1. SnIn in Imma, #74: GGA-PBEsol (remark: doubtful) mean distance to the nearest neighbour 3.303 Å, lattice constant b 9.446 Å